{"formula": "CrB-type AlHf", "xc": "r2SCAN meta-GGA", "width of the photon-energy interval showing hyperbolic behaviour [eV]": 0.00, "C* (CIE L*C*h)": 2, "L*": 75, "a*": 0.00, "yellowness (b*)": 2, "lowest principal plasma energy [eV]": 3.56}
{"formula": "lanthanum niobium silicide LaNbSi₃", "sg": "P6₃/mmc", "xc": "r2SCAN meta-GGA", "width of the photon-energy interval showing hyperbolic behaviour [eV]": 0.00, "C* (CIE L*C*h)": 0.0, "L*": 76, "a*": 0.00, "yellowness (b*)": 0.0, "lowest principal plasma energy [eV]": 2.94}